Compound & Symmetry & Functional & Result \\
\hline
ordered MgSi$_{0.5}$Ge$_{0.5}$Sb$_{2}$ & I$\bar{4}$ & TM & ΔH$_{f}$ 0.00 eV per atom \\
ordered AgIn$_{0.5}$Al$_{0.5}$Se$_{2}$ & I$\bar{4}$ & PBEsol & lowest zone-centre optic mode frequency (negative when imaginary) 25.30 1/cm \\